Within DFT (LDA), cubic PdCd₃N (Pm-3m) is found to have a calculated band gap of 0.00 eV.
VW2GeSi5 (I4mm) was studied in PW91, where its atomic volume equals 13.8 Å³ per atom.
beta-quartz SiO₂ (under uniaxial strain of +1.5% in the [1-100] direction) was studied in non-SCC DFTB (tight binding), where its energy difference ΔE with respect to the unstrained lattice equals 1.137 meV per atom and its uniaxial tensile stress (negative in compression) equals 1.895 GPa.
Within PET-OMat-S (machine-learned potential), hexagonal Co₃Ti₃Ge₂Si (P-62m) is found to have an E_f of -0.67 eV/atom.
rock salt ZrN was studied in MS2, where its density of states within about 0.2 eV of the Fermi energy equals 0.321 states/eV per atom and its ⟨v_F⟩ equals 10.49 10⁵ m/s.
tetragonal Ga₅CoHf (P4/mmm) (-0.5% (001) biaxial strain) was studied in DFT-PBE, where its density of states within about 0.2 eV of the Fermi energy equals 0.374 states/eV per atom, its energy difference ΔE with respect to the unstrained lattice equals 0.542 meV per atom and its average in-plane stress (σ_xx + σ_yy)/2 (tensile > 0) equals -0.969 GPa.
As measured, GaN (P63mc) has a static permittivity of 9 (wurtzite). GaN was studied in DFT-PBEsol, where its static relative permittivity equals 10.4.
monoclinic PtTi₆ZrSi₈ (Pm) (under uniaxial strain of +1.5% in the [001] direction) was studied in DFT (r2SCAN), where its atomic volume equals 15.3 Å³ per atom.
When unstrained TiBaO3 (tetragonal, P4mm) is measured, the band gap is 3.2 eV (approximate). orthorhombic TiBaO₃ (+1.2% (001) biaxial strain) was studied in GW (G0W0 from PBE), where its calculated band gap equals 3.75 eV.
Within DFT-PBEsol, a sheet of MoO₃ (isotropic in-plane strain of +0.75%) is found to have a hole eff. mass (directional harmonic avg.) of 1.196 m0 and an energy difference ΔE with respect to the unstrained lattice of 0.614 meV per atom.
rhombohedral SnSrO₂ (R3m) was studied in DFT (r2SCAN), where its atomic volume equals 18.7 Å³ per atom.
monoclinic Mo₂W₂Se₇Te (Pm) (+1.5% (100) biaxial strain) was studied in DFT (LDA), where its calculated band gap equals 0.75 eV.